Calculated properties

According to r2SCAN meta-GGA, orthorhombic Cu$_2$V$_2$O$_7$ (Fdd2) has a calculated min. direct gap of 1.43 eV.